DFT results

rhombohedral Rb₂Sn₂O₃ (R3̄m) | DFT-HSE06 | calculated electronic band gap 1.74 eV